Computed values

AgAlSiSe4 (I-4), +1% uniaxial strain along [001] by HISS => calculated smallest direct gap 3.709 eV